DFT results

Within HSE06, a substitutional Be impurity at the B site in tetragonal lithium metaborate is found to have a transition level above valence band (+1/-1) of 1.18 eV and a transition level below conduction band (+1/-1) of 8.03 eV.